Within DFT-LDA, Ta2SSe3 in R3m (+3% biaxial strain in the (0001) plane) is found to have a calculated VBM–CBM gap of 0.0 eV.